Computed values

| compound | space group | theory | remark | result |
|---|---|---|---|---|
| cesium hexachlorogermanate (Cs2GeCl6) | #225 | r2SCAN+rVV10 | - | maximum phonon frequency 323 1/cm; highest long-wavelength LO phonon frequency ωLO 323 1/cm; mean vibrational frequency 152 1/cm; first-moment Debye temperature 292 K; widest gap in the phonon density of states 50 1/cm; zero-point energy 28.3 meV per atom |
| PtSeS | #12 | r2SCAN+rVV10 | - | maximum phonon frequency 348 1/cm; mean vibrational frequency 209 1/cm; first-moment Debye temperature 400 K; widest gap in the phonon density of states 44 1/cm; zero-point energy 38.8 meV per atom; constant-volume specific heat capacity at 298 K 0.222 kJ/(kg K) |
| AsP3 | #8 | r2SCAN+rVV10 | may be too low, without LO-TO splitting | maximum phonon frequency 500 1/cm |
| LaRuSi2 | #11 | r2SCAN meta-GGA | - | maximum phonon frequency 434 1/cm; mean vibrational frequency 218 1/cm; first-moment Debye temperature 419 K; widest gap in the phonon density of states 0 1/cm; zero-point energy 40.6 meV per atom; constant-volume specific heat capacity at 298 K 0.303 kJ/(kg K) |